sinoite (disilicon dinitride oxide), iron substituting for silicon, charge -2, spin 2, about C1 symmetry, nucleus: Si with 1 O at 1.64 Å and 3 N at 1.64 to 1.75 Å, 3.04 Å from the atom with the most spin by r²SCAN on HSE06 geometries → atomic spin population (Voronoi partitioning) 0.006 electrons
monoclinic zirconia (P2₁/c, monoclinic), defect pair of an oxygen vacancy and chlorine substituting for oxygen, charge -2, spin 1/2, on the O site with 4 Zr at a mean 2.21 Å and the O site with 3 Zr at a mean 2.09 Å, about C1 symmetry, nucleus: Zr with 5 O at 2.13 to 2.45 Å and 1 Cl at 2.41 Å, 3.19 Å from the atom with the most spin by PBEsol on HSE06 geometries → atomic spin population (Voronoi partitioning) 0.190 electrons
monoclinic HfO2 (P21/c), interstitial C, charge +1, spin 1/2, about C1 symmetry, nucleus: Hf with 7 O at 2.04 to 2.32 Å, 3.35 Å from the atom with the most spin by HSE06 → atomic spin population (Voronoi partitioning) 0.010 electrons, p-orbital spin population in the atom's PAW sphere 0.001 electrons, atomic d spin population ρd (PAW sphere) 0.008 electrons
diamond cubic silicon (Fd-3m, cubic), arsenic interstitial defect, charge 0, spin 1/2, about Cs symmetry, nucleus: Si with 4 Si at 2.36 to 2.39 Å, 3.04 Å from the atom with the most spin, mean of 2 alike by HSE06 → atomic spin population (Voronoi partitioning) 0.020 electrons, s contribution to the site's PAW-sphere spin magnetisation 0.007 electrons, p-orbital spin population in the atom's PAW sphere 0.004 electrons, atomic d spin population ρd (PAW sphere) 0.001 electrons
4H-silicon carbide, nickel interstitial defect, 4H polytype, charge +1, spin 1/2, about Cs symmetry, nucleus: Si with 4 C at 1.85 to 1.89 Å, 3.74 Å from the atom with the most spin by PBEsol on HSE06 geometries → atomic spin population (Voronoi partitioning) 0.006 electrons
hexagonal lanthanum oxide, defect pair of an oxygen vacancy and an oxygen vacancy, charge +1, spin 1/2, on the O site with 6 La at a mean 2.73 Å and the O site with 4 La at a mean 2.39 Å, about Cs symmetry, nucleus: La with 6 O at 2.32 to 2.76 Å, 6.82 Å from the atom with the most spin, mean of 2 alike by HSE06 → atomic spin population (Voronoi partitioning) 0.087 electrons, s contribution to the site's PAW-sphere spin magnetisation 0.002 electrons, p-orbital spin population in the atom's PAW sphere 0.007 electrons, atomic d spin population ρd (PAW sphere) 0.015 electrons, f-orbital spin population in the atom's PAW sphere 0.003 electrons
beta-silicon nitride, defect pair of a hydrogen interstitial defect and titanium substituting for silicon, charge -2, spin 1/2, about Cs symmetry, nucleus: Si with 4 N at 1.67 to 1.82 Å and 1 H at 1.75 Å, 2.84 Å from the atom with the most spin, mean of 2 alike by PBEsol on HSE06 geometries → atomic spin population (Voronoi partitioning) 0.006 electrons
IGZO (P2/m, monoclinic), zinc-on-gallium antisite, Ga and Zn ordered in rows, charge +1, spin 1, about Cs symmetry, nucleus: Zn with 4 O at 1.94 to 1.99 Å, 2.47 Å from the atom with the most spin, mean of 2 alike by r²SCAN on HSE06 geometries (remark: a mean over unlike nuclei or directions) → atomic spin population (Voronoi partitioning) 0.038 electrons
wurtzite ZnO (P63mc), Ru on Zn's site, charge +1, spin 5/2, about C3v symmetry, nucleus: Ru with 4 O at 2.04 to 2.05 Å, part of the defect and with the most spin by PBEsol on HSE06 geometries → atomic spin population (Voronoi partitioning) 3.506 electrons
α-alumina, defect pair of nitrogen substituting for oxygen and carbon substituting for oxygen, charge 0, spin 1/2, about C1 symmetry, nucleus: Al with 5 O at 1.84 to 2.01 Å and 1 N at 1.92 Å, 2.81 Å from the atom with the most spin by HSE06 → atomic spin population (Voronoi partitioning) 0.018 electrons, s contribution to the site's PAW-sphere spin magnetisation 0.007 electrons, p-orbital spin population in the atom's PAW sphere 0.008 electrons, atomic d spin population ρd (PAW sphere) 0.002 electrons
ZB gallium arsenide, gallium-on-arsenic antisite, charge -1, spin 1/2, about C3v symmetry, nucleus: As with 4 Ga at 2.45 Å, 7.96 Å from the atom with the most spin, mean of 3 alike by DD-PBE0 on HSE06 geometries → atomic spin population (Voronoi partitioning) 0.009 electrons
ordered Hf₀.₅Zr₀.₅O₂ (Pc, monoclinic), germanium substituting for hafnium, polar orthorhombic phase, Hf and Zr in alternate (001) planes, charge -1, spin 1/2, about C1 symmetry, nucleus: Ge with 3 O at 1.85 to 1.93 Å, part of the defect and with the most spin by HSE06 (remark: this charge is never the stable one) → atomic spin population (Voronoi partitioning) 0.473 electrons, s contribution to the site's PAW-sphere spin magnetisation 0.311 electrons, p-orbital spin population in the atom's PAW sphere 0.119 electrons
rutile tin dioxide (P4₂/mnm, tetragonal), gallium substituting for tin, charge 0, spin 1/2, about C2v symmetry, nucleus: Sn with 6 O at 2.05 to 2.09 Å, 4.75 Å from the atom with the most spin by PBEsol on HSE06 geometries → atomic spin population (Voronoi partitioning) -0.001 electrons
β-gallium oxide, defect pair of a hydrogen interstitial defect and carbon substituting for oxygen, charge 0, spin 1/2, on the O site with 3 Ga at a mean 1.91 Å, about Cs symmetry, nucleus: Ga with 4 O at 1.83 to 1.87 Å, 3.51 Å from the atom with the most spin, mean of 2 alike by PBEsol on HSE06 geometries (remark: this charge is never the stable one) → atomic spin population (Voronoi partitioning) 0.000 electrons
low quartz (silica), defect pair of a hydrogen interstitial defect and nitrogen substituting for oxygen, charge -1, spin 1/2, about C1 symmetry, nucleus: Si with 4 O at 1.66 to 1.70 Å, 2.29 Å from the atom with the most spin by r²SCAN on HSE06 geometries (remark: this charge is never the stable one) → atomic spin population (Voronoi partitioning) 0.260 electrons
zinc-blende gallium phosphide, gallium vacancy, charge 0, spin 3/2, about Td symmetry, nucleus: Ga with 4 P at 2.36 to 2.38 Å, 2.36 Å from the atom with the most spin, mean of 12 alike by r²SCAN on HSE06 geometries → atomic spin population (Voronoi partitioning) 0.013 electrons